Calculated properties

diamond cubic Si (Fd-3m), Ge on Si's site next to interstitial H, charge 0, spin 1/2, about C3v symmetry, nucleus: Ge with 1 H at 1.71 Å and 3 Si at 2.36 Å, part of the defect and with the most spin | r²SCAN on HSE06 geometries (remark: this charge is never the stable one; probably depends on the cell's size) | net spin on the atom (in its Voronoi cell) 0.153 electrons